Computed values

Q: What does r2SCAN give for a random alloy of Sr0.75Ca1.25SiO4 in P21/c?
A: The ΔEf is -3.29 eV/atom.

Task: estimate the r2SCAN result for the random-alloy phase of C1−xSix (x = 0.031) in Fd-3m.
Answer: ΔEf 0.23 eV/atom

Task: estimate the r2SCAN result for the random-alloy phase of CrxTi1−xB2 (x = 0.75) in P6/mmm.
Answer: ΔEf -0.53 eV/atom

Task: estimate the r2SCAN result for orthorhombic perovskite zinc metagermanate.
Answer: ΔEf -1.67 eV/atom